Calculated properties

* CdTe: DFT (PBE) computed energy band gap 0.58 eV [experiment: band gap 1.49 eV (300 K)]
* PdAu5 in R32: LDA (VWN) computed energy band gap 0.00 eV
* rock-salt SrSe in Fm-3m, +0.75% uniaxial strain along [001]: MS2 computed energy band gap 2.63 eV [experiment: unstrained SrSe (NaCl structure, Fm-3m): band gap 3.81 eV (2 K, indirect, X-Gamma)]
* NaNCO in R3m: RPBE computed energy band gap 4.62 eV